According to MS1, Ga2AlB2As5 (space group Cm) (Cm order with 50% unlike pairs) (remark: doubtful: it includes the strain energy of another functional's geometry) has a relative energy vs. the Cm ordering with 42% heteroatomic pairs of -0.087 meV atom⁻¹.

According to HSEsol, Zn₃MgSe₄ (space group Cm, no. 8) (ordered, space group Cm, 46% unlike pairs) (remark: doubtful: it includes the strain energy of another functional's geometry) has a relative energy vs. the Cm ordering with 42% heteroatomic pairs of -1.653 meV atom⁻¹.